{"formula": "Bi2CaO6Pd", "sg": "R3", "xc": "r2SCAN + SOC", "remark": "The undoped crystal's own electrons and holes change the coefficient by 10 μV/K or more up to 10¹⁸ per cm³ at 900 K, and the second set's often at heavier doping and lower temperature too. Those values hang on the gap, and on giving electrons and holes the same relaxation time. r2SCAN usually makes a gap too narrow. HSE06 gives these bands a gap of 2.23 eV", "undoped thermopower S at 600 K with relaxation time inversely proportional to the DOS [uV/K]": -558, "undoped thermopower S at 900 K with relaxation time inversely proportional to the DOS [uV/K]": -485}
{"formula": "AgGaS3Zn", "sg": "Cm", "xc": "r2SCAN + SOC", "undoped thermopower S at 900 K with relaxation time inversely proportional to the DOS [uV/K]": -688}
{"formula": "AuGaO2", "sg": "R-3m", "xc": "HSE06 + SOC", "undoped thermopower S at 600 K with relaxation time inversely proportional to the DOS [uV/K]": -685, "undoped thermopower S at 900 K with relaxation time inversely proportional to the DOS [uV/K]": -490}
{"formula": "NiPRh", "sg": "P4/nmm", "xc": "r2SCAN + SOC", "remark": "The undoped crystal's own electrons and holes change the coefficient by 10 μV/K or more up to 10²¹ per cm³ at 300 K, up to 10²¹ at 600 K and up to 10²¹ at 900 K, and the second set's often at heavier doping and lower temperature too. Those values, of which some even have their sign reversed, hang on the overlap, and on giving electrons and holes the same relaxation time. r2SCAN can close a real gap", "undoped thermopower S at 300 K with relaxation time inversely proportional to the DOS [uV/K]": -6, "undoped thermopower S at 600 K with relaxation time inversely proportional to the DOS [uV/K]": -12, "undoped thermopower S at 900 K with relaxation time inversely proportional to the DOS [uV/K]": -18}
{"formula": "pseudocubic P4Si3", "sg": "P-43m", "xc": "r2SCAN + SOC", "remark": "The undoped crystal's own electrons and holes change the coefficient by 10 μV/K or more up to 10¹⁸ per cm³ at 600 K and up to 10¹⁹ at 900 K, and the second set's often at heavier doping and lower temperature too. Those values hang on the gap, and on giving electrons and holes the same relaxation time. r2SCAN usually makes a gap too narrow. HSE06 gives these bands a gap of 1.02 eV", "undoped thermopower S at 300 K with relaxation time inversely proportional to the DOS [uV/K]": -280, "undoped thermopower S at 600 K with relaxation time inversely proportional to the DOS [uV/K]": -346, "undoped thermopower S at 900 K with relaxation time inversely proportional to the DOS [uV/K]": -277}
{"formula": "Ag2BGaSe4", "sg": "I-4", "xc": "r2SCAN + SOC", "undoped thermopower S at 900 K with relaxation time inversely proportional to the DOS [uV/K]": -677}
{"formula": "NbPt2ScSn2", "sg": "Pmn21", "xc": "HSE06 + SOC", "undoped thermopower S at 600 K with relaxation time inversely proportional to the DOS [uV/K]": 100, "undoped thermopower S at 900 K with relaxation time inversely proportional to the DOS [uV/K]": 135}
{"formula": "AlCu2GaTe4", "sg": "I-4", "xc": "r2SCAN + SOC", "remark": "The undoped crystal's own electrons and holes change the coefficient by 10 μV/K or more up to 10¹⁸ per cm³ at 900 K, and the second set's often at heavier doping and lower temperature too. Those values hang on the gap, and on giving electrons and holes the same relaxation time. r2SCAN usually makes a gap too narrow. HSE06 gives these bands a gap of 1.39 eV", "undoped thermopower S at 600 K with relaxation time inversely proportional to the DOS [uV/K]": -363, "undoped thermopower S at 900 K with relaxation time inversely proportional to the DOS [uV/K]": -204}